1. amorphous ternary oxide containing indium and zinc in a mole ratio of 1 to 3, O atom (bonded to 4 Zn; 3.74 Å from the defect) at interstitial H (charge -1; as a hydroxyl; nearest metals In at 2.4 Å, Zn at 2.5 Å, Zn at 2.6 Å, Zn at 2.8 Å and Zn at 2.9 Å): LAK on r2SCAN geometries (remark: such values missed their lab check; a learned potential made the glass; it may ionize in a larger cell; metals trap two of the electrons, and in HSE06 such forms are almost never as stable as charge +1; includes a lasting rearrangement of the glass) ¹⁷O quadrupolar coupling constant C_Q -2.16 MHz